DFT results

| Compound | Space group | System | Theory | Calculated min. direct gap [eV] |
|---|---|---|---|---|
| monoclinic AuKCl2(100) surface | C2/m | 4.1-Å-thick slab | LDA | 4.030 |
| RuPS | P21/c | - | HISS+SOC | 2.171 |